Simulation summary

r²SCAN gives the (C_O + C_O) complex in monoclinic HfO2 [P21/c] (remark: a level of C_O–C_O may be missing) a lowest energy found relative to the nearest pair (charge -4, 3.64 Å apart) of -0.25 eV and a lowest energy found relative to the nearest pair (charge -4, 3.84 Å apart) of -0.30 eV.

r²SCAN gives the (Ta_Zr + C_O) complex in monoclinic ZrO2 a lowest energy found relative to the nearest pair (charge -1, 4.63 Å apart) of 0.70 eV and a lowest energy found relative to the nearest pair (charge -1, 4.94 Å apart) of 0.74 eV.

r²SCAN gives the (B_Al + B_Al) complex in wurtzite AlN a lowest energy found relative to the nearest pair (charge 0, 4.37 Å apart) of -0.13 eV.

r²SCAN predicts that the (S_P + Be_In) complex in zinc-blende InP has a lowest energy found relative to the nearest pair (charge 0, 4.9 Å apart) of 0.09 eV.

r²SCAN predicts that the (N_O + N_O) complex in anatase TiO2 (remark: a level of N_O–N_O may be missing) has a lowest energy found relative to the nearest pair (charge -2, 3.73 Å apart) of -0.05 eV, a lowest energy found relative to the nearest pair (charge -2, 3.78 Å apart) of -0.05 eV, a lowest energy found relative to the nearest pair (charge -2, 3.97 Å apart) of 0.13 eV and a lowest energy found relative to the nearest pair (charge -2, 4.51 Å apart) of -0.05 eV.

r²SCAN gives C on Si's site next to Hf on Si's site in β-Si3N4 [P63/m] a lowest energy found relative to the nearest pair (charge 0, 3.89 Å apart) of 0.92 eV.

r²SCAN predicts that the (Zn_Ga + C_N) complex in wurtzite GaN has a lowest energy found relative to the nearest pair (charge -2, 3.23 Å apart) of -0.44 eV, a lowest energy found relative to the nearest pair (charge -2, 3.73 Å apart) of -0.48 eV, a lowest energy found relative to the nearest pair (charge -2, 3.74 Å apart) of -0.47 eV and a lowest energy found relative to the nearest pair (charge -2, 4.54 Å apart) of -0.50 eV.

r²SCAN predicts that B on Si's site next to P on C's site in 4H-SiC [P63mc] (remark: B_Si–P_C(0) can rearrange into a lower defect) has a lowest energy found relative to the nearest pair (charge 0, 3.61 Å apart) of 1.29 eV.